Computed values

Compound & Space group & Method & Remark & Result \\
\hline
Ti₃SO₅ & P31m, No. 157 & r²SCAN+D3(BJ) & - & mean atomic volume 13.9 Å³/atom \\
Zr₄Si₄Se₃S & I4mm, No. 107 & LDA & - & formation energy -1.24 eV per atom \\
CsTlCu₂Br₃Cl & P1, No. 1 & r²SCAN+SOC & - & formation energy -1.01 eV per atom \\
Al₃P₂As & I4̄m2, No. 119 & SCAN & doubtful & me* 0.33 m_e \\